Computed values

Zr on Y's site in X2-Y2SiO5 (C2/c) (site 8f at 0.14 0.12 0.84) was studied in r2SCAN with HSE06 band edges, where its transition level above valence band (+1/0) equals 5.41 eV, its transition level below conduction band (+1/0) equals 1.10 eV, its transition level above valence band (0/-1) equals 6.09 eV and its transition level below conduction band (0/-1) equals 0.42 eV.